Calculated properties

Task: estimate the r2SCAN + spin-orbit coupling result for AuPdV [I4mm, no. 107].
Answer: V orbital magnetic moment (spin quantization axis along [1 1̄ 0]) 0.030 Bohr magnetons and V orbital magnetic moment (spin quantization axis along [110]) 0.031 Bohr magnetons

Q: What does HSE06 + spin-orbit coupling give for n-type conduction in Ba₂Bi₂Ca [Cmc2₁, no. 36]?
A: The S (900 K, doping 1e+18 cm⁻³) is -530 uV/K, the S (900 K, doping 1e+19 cm⁻³) is -353 uV/K, the S (900 K, doping 1e+20 cm⁻³) is -179 uV/K and the S (900 K, doping 1e+21 cm⁻³) is -80 uV/K.

Q: What does HSE06 + spin-orbit coupling give for valence-band holes in Li₈O₆Pb [R3̄, no. 148]?
A: The largest ratio of power factor to scattering time at 300 K is 35 ×10¹⁰ W/(m K² s), the largest ratio of power factor to scattering time at 600 K is 41 ×10¹⁰ W/(m K² s) and the largest ratio of power factor to scattering time at 900 K is 39 ×10¹⁰ W/(m K² s).

Task: estimate the r2SCAN with HSE06 band edges result for Ba replacing K (BaK) in B₂K₂O₆Zr [R3̄m, no. 166] (under the most favorable growth conditions for the defect) (remark: further charges may be stable).
Answer: defect formation energy with E_F halfway between the VBM and CBM -0.84 eV

Q: What does r2SCAN give for CeO₆OsSr₂ [P2₁/c, no. 14]?
A: The EFG tensor eigenvalue V_zz for Os is 22.7 ×10²¹ V/m² and the η_Q(Os) is 0.58.

Q: What does GW (G0W0 from r2SCAN) give for AgCd2InS4 [Cm]?
A: The theoretical band gap is 1.52 eV.

Q: What does r2SCAN+U give for BaCoO₆Os [P312, no. 149]?
A: The EFG tensor eigenvalue V_zz for Os is -24.8 ×10²¹ V/m², the η_Q(Os) is 0.07, the absolute value of eQV_zz/h at the osmium nucleus is 516 MHz and the highest Os NQR frequency is 258 MHz.

Q: What does r2SCAN+rVV10 give for Cu₂MnSSnTe₃ [Cm, no. 8]?
A: The per-axis rms displacement of Cu atoms from equilibrium at 0 K is 0.054 Å, the per-axis rms displacement of Mn atoms from equilibrium at 0 K is 0.052 Å, the per-axis rms displacement of Sn atoms from equilibrium at 0 K is 0.040 Å, the per-axis rms displacement of Te atoms from equilibrium at 0 K is 0.041 Å and the per-axis rms displacement of S atoms from equilibrium at 0 K is 0.053 Å.

Task: estimate the r2SCAN with HSE06 band edges result for a Mn dopant on an Y site in C-type Y2O3 (8a site (0, 0, 0), most favorable growth conditions for the defect).
Answer: defect formation energy ΔH_D,q (q = +1, E_F = E_V) -1.19 eV and defect formation energy ΔH_D,q (q = 0, E_F = E_V) 1.34 eV

Q: What does r2SCAN give for Ag₂IrO₄ [C2/m, no. 12]?
A: The paramagnetic Curie temperature θ_p is 59 K.

Q: What does r2SCAN give for C₃N₆Sc₂ [R3̄c, no. 167] (calculated at 600 K)?
A: The κ_lat is 4.4 W/m·K, the monoisotopic lattice thermal conductivity is 4.4 W/m·K, the lattice thermal conductivity κ_L for 100 nm grains is 3.6 W/m·K, the phonon thermal diffusivity D_ph is 1.8 mm²/s and the heat-capacity-weighted anharmonic linewidth-to-frequency ratio in percent is 3.9.

Task: estimate the r2SCAN + spin-orbit coupling result for V3Rh2Pt [Imma].
Answer: magnetic anisotropy constant K 0.78 MJ/m³ and magneto-crystalline anisotropy energy E_MCA 0.13 meV per magnetic atom

Task: estimate the r2SCAN result for a neutral vacancy on the C sublattice (VC) in AlCNSi [P3m1, no. 156] (C-rich chemical potentials).
Answer: ΔM_tot 0.0 Bohr magnetons

Q: What does r2SCAN + spin-orbit coupling give for holes in CdIn4Sb4Se [R3m] (remark: The undoped crystal's own electrons and holes change the coefficient by 10 μV/K or more up to 10¹⁸ per cm³ at 300 K, up to 10¹⁹ at 600 K and up to 10²⁰ at 900 K, and the second set's often at heavier doping and lower temperature too. Those values, of which some even have their sign reversed, hang on the gap, and on giving electrons and holes the same relaxation time. r2SCAN can close a real gap. HSE06 gives these bands a gap of 0.09 eV)?
A: The largest ratio of power factor to scattering time at 300 K is 2.6 ×10¹⁰ W/(m K² s), the largest ratio of power factor to scattering time at 600 K is 7.7 ×10¹⁰ W/(m K² s) and the largest ratio of power factor to scattering time at 900 K is 14 ×10¹⁰ W/(m K² s).

Task: estimate the r2SCAN + spin-orbit coupling result for Fe₈Nb₃Sc [R3m, no. 160].
Answer: magnetic anisotropy constant K -0.70 MJ/m³ and magneto-crystalline anisotropy energy E_MCA -0.091 meV per magnetic atom

Task: estimate the r2SCAN with HSE06 band edges result for Cl replacing O (ClO) in La₆O₁₂W [R3̄, no. 148] (site (0.04, 0.86, 0.89), multiplicity 18, Wyckoff letter f).
Answer: E_c − ε(0/+) 0.78 eV

Task: estimate the r2SCAN + spin-orbit coupling result for Au2HfTe3 [C2/m] (remark: The undoped crystal's own electrons and holes change the coefficient by 10 μV/K or more up to 10¹⁹ per cm³ at 600 K and up to 10²⁰ at 900 K, and the second set's often at heavier doping and lower temperature too. Those values, of which some even have their sign reversed, hang on the gap, and on giving electrons and holes the same relaxation time. r2SCAN usually makes a gap too narrow. HSE06 gives these bands a gap of 0.71 eV).
Answer: intrinsic thermopower along the most conductive direction at 600 K -13 uV/K and intrinsic thermopower along the most conductive direction at 900 K -13 uV/K

Task: estimate the r2SCAN result for La2PdPtSi4 [Amm2].
Answer: EFG tensor eigenvalue V_zz for Pt 5.03 ×10²¹ V/m² and η_Q(Pt) 0.11

Task: estimate the r2SCAN result for BiZn2SbO6 [R3].
Answer: root-mean-square displacement of bismuth along the c axis at 298 K 0.080 Å, 298 K rms displacement ⟨u_⊥c²⟩^(1/2) of bismuth atoms 0.085 Å, root-mean-square displacement of zinc along the c axis at 298 K 0.140 Å, 298 K rms displacement ⟨u_⊥c²⟩^(1/2) of zinc atoms 0.078 Å, root-mean-square displacement of antimony along the c axis at 298 K 0.083 Å and 298 K rms displacement ⟨u_⊥c²⟩^(1/2) of antimony atoms 0.059 Å

Q: What does r2SCAN + spin-orbit coupling give for MoNi₃Pt₂ [C2/m, no. 12]?
A: The magnetic anisotropy constant K is 0.57 MJ/m³ and the magneto-crystalline anisotropy energy E_MCA is 0.14 meV per magnetic atom.

Q: What does r2SCAN give for Ti2MnIr2AgGa2 [P-4m2]?
A: The η_Q(Ti) is 0.16, the EFG tensor eigenvalue V_zz for Mn is -0.07 ×10²¹ V/m² and the η_Q(Mn) is 0.00.

Q: What does r2SCAN + spin-orbit coupling give for Fe₃Rh₃Si₂ [R3m, no. 160]?
A: The magnetic anisotropy constant K is 0.19 MJ/m³, the magneto-crystalline anisotropy energy E_MCA is 0.039 meV per magnetic atom, the anisotropy field is 0.38 T, the magnetic hardness parameter κ is 0.40 and the upper bound on (BH)_max is 256 kJ/m³.

Task: estimate the r2SCAN result for AuIn₂Pd₂ [P4/mbm, no. 127].
Answer: absolute value of eQV_zz/h at the gold nucleus 224 MHz and highest Au NQR frequency 112 MHz

Task: estimate the r2SCAN with HSE06 band edges result for antisite O on the F sublattice (OF) in niocalite (Ca₇FNbO₁₇Si₄) (under the most favorable growth conditions for the defect).
Answer: defect formation energy with E_F halfway between the VBM and CBM 0.16 eV